We ran r2SCAN on hexagonal YNbN2 [P63/mmc, No. 194] and found that its root-mean-square displacement of yttrium along the c axis at 298 K is 0.058 Å, its u_rms,⊥c(Y, 298 K) is 0.050 Å, its root-mean-square displacement of niobium along the c axis at 298 K is 0.042 Å, its u_rms,⊥c(Nb, 298 K) is 0.046 Å, its root-mean-square displacement of nitrogen along the c axis at 298 K is 0.057 Å and its u_rms,⊥c(N, 298 K) is 0.060 Å.
We ran r2SCAN on TbAsSe [Pnma] and found that its rms vibrational amplitude of Se in the a direction at 298 K is 0.083 Å, its b-axis RMS displacement of Se at 298 K is 0.072 Å and its root-mean-square displacement of selenium along the c axis at 298 K is 0.073 Å.
When orthorhombic Ba4TeSe3 [Pmmm, No. 47] is calculated with r2SCAN+rVV10, the rms vibrational amplitude of Ba in the a direction at 298 K is 0.108 Å, the b-axis RMS displacement of Ba at 298 K is 0.110 Å, the root-mean-square displacement of barium along the c axis at 298 K is 0.108 Å, the rms vibrational amplitude of Te in the a direction at 298 K is 0.110 Å, the b-axis RMS displacement of Te at 298 K is 0.102 Å and the root-mean-square displacement of tellurium along the c axis at 298 K is 0.107 Å.
When SrAu5 [P6/mmm] is calculated with r2SCAN, the root-mean-square displacement of strontium along the c axis at 298 K is 0.162 Å, the u_rms,⊥c(Sr, 298 K) is 0.116 Å, the root-mean-square displacement of gold along the c axis at 298 K is 0.091 Å and the u_rms,⊥c(Au, 298 K) is 0.115 Å.
We ran r2SCAN+rVV10 on orthorhombic Cs2Pd3Se4 [Fmmm, No. 69] and found that its rms vibrational amplitude of Cs in the a direction at 298 K is 0.150 Å, its b-axis RMS displacement of Cs at 298 K is 0.145 Å, its root-mean-square displacement of cesium along the c axis at 298 K is 0.173 Å, its rms vibrational amplitude of Pd in the a direction at 298 K is 0.119 Å, its b-axis RMS displacement of Pd at 298 K is 0.108 Å and its root-mean-square displacement of palladium along the c axis at 298 K is 0.158 Å.
When low-temperature phase MnBi [P63/mmc, No. 194] is calculated with r2SCAN, the root-mean-square displacement of manganese along the c axis at 298 K is 0.099 Å, the u_rms,⊥c(Mn, 298 K) is 0.112 Å, the root-mean-square displacement of bismuth along the c axis at 298 K is 0.110 Å and the u_rms,⊥c(Bi, 298 K) is 0.098 Å.
We ran r2SCAN+U on rhombohedral Ce(HCO2)3 [R3m, No. 160] and found that its root-mean-square displacement of cerium along the c axis at 298 K is 0.074 Å, its u_rms,⊥c(Ce, 298 K) is 0.079 Å, its root-mean-square displacement of hydrogen along the c axis at 298 K is 0.124 Å, its u_rms,⊥c(H, 298 K) is 0.250 Å, its root-mean-square displacement of carbon along the c axis at 298 K is 0.093 Å and its u_rms,⊥c(C, 298 K) is 0.122 Å.
We ran r2SCAN+U on orthorhombic DyCrO3 [Pnma, No. 62] and found that its rms vibrational amplitude of O in the a direction at 298 K is 0.069 Å, its b-axis RMS displacement of O at 298 K is 0.072 Å and its root-mean-square displacement of oxygen along the c axis at 298 K is 0.070 Å.